First-principles data

At the r2SCAN meta-GGA level, an O atom (neighbours Ga at 1.89 Å (which has 4 O), In at 2.25 Å (5 O), In at 2.35 Å (6 O), In at 2.36 Å (5 O); 2.48 Å from the defect) at an O vacancy holding one H (charge +1; as H on metal; the missing O was bonded to 4 In; nearest metals In at 2.0 Å, In at 2.2 Å, In at 2.2 Å, In at 2.3 Å and Ga at 3.3 Å) in amorphous In-Ga-Zn-O (In:Ga:Zn = 3:2:1) (remark: not checked against measurements; a learned potential made the glass; without the cell's charged background, about 0.2 eV higher per unit of positive charge; with the core hole its sign may differ) shows an O 1s binding energy shift in the initial-state approximation, relative to the O mean in the pristine film of 0.15 eV and an initial-state O 1s core-level binding energy shift relative to the same atom in the defect-free structure of 0.58 eV.
According to ωB97M-V//r2SCAN+rVV10 with a CCSD(T) cluster correction, the reaction Si-H* + SiH3(NiPr2) → Si-SiH3* + HNiPr2 (ligand exchange on a hydrogen-ended surface) on Si(110) with each top-layer Si atom bearing one H (1.25 nm² simulation cell) (remark: not checked against measurements) has a surface reaction barrier from the adsorbed reactant, E_act of 1.24 eV, an E_TS relative to separated reactants of 0.71 eV, a ΔE‡_rev (adsorbed products) of 1.00 eV and an E_a,overall incl. desorption (largest energy increase from any state to a later one) of 1.24 eV.
At the r2SCAN ΔSCF on r2SCAN+rVV10 geometries level, a surface Zr atom (bonded to 6 O and H; 2.0 Å below the adsorbate-free surface's top heavy atom) beside the adsorbed product of the step O-H* + SiH3(NiPr2) → O-SiH3* + HNiPr2 on hydroxylated monoclinic ZrO2(-111), with 2.3 terminal OH, 2.3 bridging OH and 2.3 H2O per nm² (coverage 0.75 per nm²) (remark: its lab check passed, but had no case like this; its calibration, in a metal, may not carry over; the product may have lower forms; less sure for a transition metal in a compound) shows a BE(Zr 3d5/2) relative to E_vac of the surface prior to adsorption (single-line experimental calibration) of 186.42 eV.
At the r2SCAN meta-GGA level, the Si–vacancy complex (SiAs–VAs) in ZB gallium arsenide (spin state with total moment 1 μB for defect charge +1 and 0 μB for defect charge 0) (remark: one charge is never the lowest (negative U); one charge would lose its carrier to a band; from an extrapolated curve; such values missed their lab check) shows a relaxation energy in charge state +1, from the equilibrium geometry of charge state 0 of 0.60 eV.
According to CCSD(T)//ωB97X-D3(BJ), the gas-phase ion-pair formation e⁻ + ScCl2(OSiMe3) → ScCl2⁺ + OSiMe3⁻ + e⁻ (remark: not checked against measurements) has a thermochemical threshold at 0 K of 10.18 eV.
At the PBEsol on HSE06 geometries level, a Mn-on-Si substitution (MnSi) in zinc-blende SiGe (an ordered alloy, charge 0, spin 3/2, about C3v symmetry, nucleus: Mn with 4 Ge at 2.45 to 2.51 Å, part of the defect and with the most spin) (remark: transition-metal guests' couplings missed their lab check; may be spin-contaminated; sensitive to the k-mesh; the orbital term is left out, and may be large) shows an isotropic ⁵⁵Mn HFC a_iso of -38.0 MHz and an A_aniso(⁵⁵Mn) (A∥ = A_iso + 2A_aniso) of 12.4 MHz.
At the rev-vdW-DF2 level, the decomposition of surface-bound CH3CH(CH2)OH to surface-bound CH3C(CH2)OH and hydrogen adatom on W(110) shows a length of the breaking C-H bond in the transition state of 1.41 Å, a transition-state imaginary-mode wavenumber with immobile slab atoms, sign dropped of 759 cm-1, a net Bader charge of the adsorbate at the transition state of -0.70 e and a ZPE difference between transition state and initial state of -0.17 eV.
According to r2SCAN+rVV10, a Cl atom (bonded to Ti of the surface; accepting an H bond from N; one of 2 alike) of reacted Cl2 (split into 2 × Cl (on Ti)) on TiN(111) with NH adsorbed at 100% of the lattice positions that the next N atoms would occupy (at a coverage of 1.08/nm²) (remark: an idealized termination; other products may be lower) has a Cl–Ti bond length to the surface of 2.39 Å, an acceptor···H separation in the H bond accepted from N–H of 2.45 Å and a height above the topmost non-hydrogen atom of the adsorbate-free surface of 2.7 Å.
At the rev-vdW-DF2 level, the loss of one O atom from adsorbed HCHO to the Mo(110) surface, leaving CH2* and O*, at a (CH3)3CN precoverage of 2.9 per nm² (periodic surface cell of 1.75 square nanometres) shows a length of the breaking C-O bond in the transition state of 1.89 Å, a transition-state imaginary-mode wavenumber with immobile slab atoms, sign dropped of 503 cm-1, a net Bader charge of the adsorbate at the transition state of -1.29 e and a ZPE difference between transition state and initial state of -0.06 eV.
According to r2SCAN meta-GGA, an O atom (bonded to 1 In and 3 Zn; 2.81 Å from the defect) at interstitial H (charge -1; as a hydroxyl; nearest metals Zn at 2.5 Å, Zn at 2.7 Å, In at 2.8 Å, In at 2.8 Å and In at 2.9 Å) in amorphous ternary oxide containing indium and zinc in a mole ratio of 5 to 1 (remark: such values missed their lab check; a learned potential made the glass; it may ionize in a larger cell; metals trap two of the electrons, and in HSE06 such forms are almost never as stable as charge +1; the sign means little, as η is near 1) has an oxygen-17 quadrupolar coupling C_Q of 1.90 MHz and an asymmetry parameter η of the electric field gradient tensor of 0.92.
According to RPBE//r2SCAN+rVV10, the reaction SiHCl(g) → SiHCl* (addition to dangling bonds; the Si atom bridges the two sites) at the two atoms of one dimer (bare Si and bare Si) on otherwise H-covered 3C-SiC(001)-2×1 (1.52 nm² cell) (remark: not checked against measurements) has a reaction energy at the most stable site found, from separated reactants to product of -2.52 eV.
At the DD-r2SCAN level, the C–vacancy complex (CO–VO) in alpha-aluminum oxide (R-3c) (spin state with total moment 0 μB for defect charge 0 and 1 μB for defect charge -1) shows a charge-state transition level (1-/0) referenced to the VBM of 6.06 eV and a charge-state transition level (1-/0) under the CBM of 4.09 eV.
According to rev-vdW-DF2, SiHCl3* → SiCl3* + H* on F-precovered, Si-terminated Mo3Si(110) (14.8 F/nm²) (periodic surface cell of 1.35 square nanometres) (remark: this method missed its lab check on clean surfaces' barriers; the surface itself rearranges; the layer rearranges into a higher form than its reference, and a lower one may exist; the layer rearranges into a lower form than its reference; the layer has a lower arrangement that the search missed; counts from the reactant's rearranged layer; the top may be too high, as its layer is in a higher form than the reactant's; may include a further rebuilding of the surface; the barrier may be too low, as DFT didn't follow the whole path) has an activation barrier for the back reaction starting from separately adsorbed products of 1.44 eV.
At the rev-vdW-DF2 level, AlClI2 adsorbed on Al-terminated NiAl(100) (remark: this method missed its lab check on binding energies; some starts fell apart, so it may be short-lived) shows a ΔG of adsorption at 200 °C and a pressure of 10 Pa, harmonic adsorbate model of -1.71 eV, a ΔG of adsorption at 300 °C and a pressure of 10 Pa, harmonic adsorbate model of -1.44 eV and a ΔG of adsorption at 400 °C and a pressure of 10 Pa, harmonic adsorbate model of -1.18 eV.
According to RPBE//rev-vdW-DF2, the reaction Si3H8* → SiH3SiH2* + SiH3* on Si-terminated NbSi2(10-12) precovered with 7.8 CH3O per nm² (periodic surface cell of 1.53 square nanometres) (remark: the surface itself rearranges; an adsorbed state may be short-lived; the layer rearranges into a higher form than its reference, and a lower one may exist; only an estimate, as no saddle converged) has an activation barrier for the back reaction starting from separately adsorbed products of 0.35 eV.
At the RPBE on r2SCAN geometries level, substitutional Pt on the W site in amorphous Ni55W45 (sample mean, one value per site) (remark: the same calculation in r2SCAN missed its lab check; a learned potential made the glass; only 1 site gave a value; sites were chosen for an easy hop of the host's atom) shows a vacancy-mechanism activation energy referenced to W self-diffusion, ΔE_m − E_b with E_b positive for attraction of -0.61 eV.
According to DFT (PBEsol), a lone Al adatom on an Mn-doped Al(111) surface (1/4 of top-layer sites substituted) (remark: the same calculation in r2SCAN+rVV10 missed its lab check on metal adatoms; the added element's arrangement is assumed; one such structure, met by chance) has an E_ads (free-atom reference) after it has entered or rearranged the surface of -4.142 eV.
At the HSE06 on r2SCAN geometries level, an In atom (bonded to 5 O; 3.75 Å from the defect) at interstitial H (charge +1; as a hydroxyl; nearest metals Ga at 2.4 Å, Ga at 2.5 Å, In at 2.7 Å, Ga at 2.9 Å and Ga at 3.0 Å) in amorphous In-Ga-Zn oxide (In:Ga:Zn = 2:3:1) (remark: such values missed their lab check, which had only other elements; a learned potential made the glass) shows a ¹¹⁵In nuclear quadrupole coupling constant (C_Q) of -208 MHz.
According to LAK on r2SCAN geometries, 3C-SiC (F-43m) with Tl on 6.25% of the Si sites (3.0×10²¹ cm⁻³) (periodic array of neutral dopants, at the undoped r2SCAN lattice, no spin-orbit coupling) (remark: not checked against measurements; its carriers are neither clearly free nor bound) has a M_tot per dopant of 0.21 μB, an atom-resolved magnetic moment M(Tl) of 0.02 μB and a mag. moment on the atoms bonded to Tl of 0.07 μB.
According to rev-vdW-DF2//r2SCAN+rVV10, the etch step (*N)2(*NH)SiBr + H2O(g) → (*N)2(*NH)Si(OH) + HBr(g) (H2O replacing Br) on β-Si3N4(0001) with 6.0 NH2 and 6.0 NH per nm² (1.50 nm² cell) (remark: not checked against measurements; a better way to the gas may need less) has an energy required to desorb the volatile reaction product of 0.44 eV.
According to HSE06 ΔSCF on r2SCAN+rVV10 geometries, an O atom (in Cl2HO3Si; bonded to O and Si) of the adsorbed product of the step O-SiHCl2* + O3 → O-SiCl2(OOOH)* (earlier: SiHCl3 binds at O-H and loses Cl as HCl) on α-cristobalite SiO2(101) with 4.9 single silanols per nm² (coverage 0.61 per nm²) (remark: its lab check passed, but had no case like this; the product may have lower forms) has a BE(O 1s) relative to E_vac of the surface prior to adsorption (single-line experimental calibration) of 539.04 eV and an O 1s BE shift from the substrate signal of 1.09 eV.
According to HSE06 hybrid DFT, Na on Zn's site in zinc-blende ZnS (F-43m) (remark: not checked against measurements) has a highest stable charge state of 0.00 e and a lower limit of the stable charge states of -1 e.
At the ωB97M-V/SMD//B3LYP-D4 with 12 explicit outer waters level, the reaction of [Ge(C2H4NO2)(OH)4]⁻ with C2H5NO2 in water to give [Ge(C2H4NO2)2(OH)3]⁻ and H2O (ligand, in any protonation state: glycinate) (remark: not checked against measurements, and ωB97M-V/SMD's mean absolute error on binding constants is 2.5 log units) shows a log K value for the reaction at 25 °C of -3.2 and a standard Gibbs free energy of reaction at 25 °C of 18.1 kJ mol⁻¹.
At the B3LYP-D4/C-PCM level, the aqueous cleavage of the Si-Si bond of Si(OH)3-SiF3 (a cluster model of silicon) by F⁻ (3 further explicit waters, etchant at 1 mol/L, associative path) (remark: this method missed its lab check) shows a free energy rise between the two structures that determine the ωB97M-V barrier (25 °C) of 31.2 kJ mol⁻¹.
According to rev-vdW-DF2//r2SCAN+rVV10, the removal of one surface atom as CCl4(g) on diamond(111), with one H on each top C atom, after replacing 4.6 H per nm² by Cl (in-plane supercell area: 0.88 nm2) (remark: not checked against measurements; an upper bound) has an energy required for removal at the least strongly held site found, any ligands being taken from the surface of 11.77 eV.
At the HSE06 on r2SCAN+rVV10 geometries level, layered hexagonal (held flat) AlN with Mg on 16.7% of the cation sites and Zr on 16.7% of the cation sites (clamped to the wurtzite phase's (0001) plane at +1% biaxial strain, one quasi-random Al32Mg8Zr8N48 cell) (remark: not checked against measurements) shows an energy relative to the wurtzite film of 189.7 meV per formula unit.
At the r2SCAN meta-GGA level, the Al–W complex (AlHf–WHf) in m-hafnia (charge state +1) shows a partial charge q from Bader analysis of one O atom 3.7 Å away from the defect center, the higher in signed value of 2 types there of -1.27 e, an atoms-in-molecules (AIM) charge of one hafnium atom 4.2 Å from the defect's center of 2.65 e and an atoms-in-molecules (AIM) charge of one hafnium atom 5.2 Å from the defect's center of 2.66 e.
At the transition-state theory on r2SCAN+rVV10 level, the reaction Si-CH3 + H2S → Si-SH + CH4 of one molecule with one Si-CH3 bond in hydrogenated amorphous silicon carbide (SiC:H) with 42% H (modelled as Si40C44H60) (at one 1.86 Å bond picked as typical, with the attacked Si bonded to 4 C, and the leaving C to 3 H and 1 Si at angles of 107°, 113° and 114° to the bond) (remark: not checked against measurements; the glass is a bond-switching model; the highest of 2 saddles; no tunnelling or back reaction) shows a log₁₀ A (pre-exponential factor A in s⁻¹, with zero-point correction, 25 °C) of 11.8, a lg k at 400 °C (rate constant k in s⁻¹, reactant molecule already beside the bond) of -7.1, a common logarithm of the rate per bond in s⁻¹ at sorption equilibrium with 1 bar of gas at 400 °C of -15.1, a log₁₀ A (pre-exponential factor A in s⁻¹, with zero-point correction, 400 °C) of 12.2, a lg k at 900 °C (rate constant k in s⁻¹, reactant molecule already beside the bond) of 1.3 and a common logarithm of the rate per bond in s⁻¹ at sorption equilibrium with 1 bar of gas at 900 °C of -6.2.
According to r2SCAN meta-GGA, a Zn atom (bonded to 4 O and 1 H; to 4 O without the defect; 1.81 Å from the defect) at interstitial H (charge -1; as H on metal; nearest metals Zn at 1.7 Å, Zn at 1.8 Å, In at 2.9 Å, Zn at 3.0 Å and Zn at 3.2 Å) in amorphous ternary oxide containing indium and zinc in a mole ratio of 1 to 2 (remark: such values missed their lab check; a learned potential made the glass; usually not the lowest form at this charge) has a C_Q(⁶⁷Zn) of -15.8 MHz and an asymmetry parameter η of the electric field gradient tensor of 0.51.
According to rev-vdW-DF2, the reaction Ru(dmpd)2* + O* → Ru(dmpd)* + CH3C(CH2)CHC(CH3)CH2O* on Ru(10-11) (dmpd: 2,4-dimethylpentadienyl) (remark: this method puts whole depositions too far uphill) has a reaction energy for separately adsorbed reactants and products of -2.71 eV.
According to RPBE//r2SCAN+rVV10, the etch step *Ga + *AsH2 + HBr(g) → *Ga-Br + AsH3(g) (HBr turning AsH2 into AsH3, with its Br going to Ga; once the site has reacted with 2 HBr) on bare In0.5Ga0.5As(110) (1.46 nm² cell) (remark: not checked against measurements; a better way to the gas may need less; a higher saddle may lie on the way; a lower path may exist; includes a rearrangement after desorption; the alloy is an ordered stand-in) has an effective activation energy E_a,eff (largest rise from any state to any subsequent state, desorption included) of 0.63 eV.
According to rev-vdW-DF2, B atom adsorbed on Rh(111) at a B precoverage of 23.5 nm⁻² (periodic surface cell of 1.57 square nanometres) (remark: this method missed its lab check on clean surfaces; the surface itself rearranges; the layer has a lower arrangement that the search missed; the search may have missed a lower arrangement of the layer; the clean surface's cell may differ in width) has a ΔΔE_ads vs. clean surface (positive = weaker binding) of -0.24 eV.